Q: What does rev-vdW-DF2 give for atomic O adsorbed on Ru(0001) precovered with 1.3 PhEt per nm² (1.59 nm² cell, PhEt: ethylbenzene)?
A: The shortest O–Ru bond length between adsorbate and surface is 1.99 Å.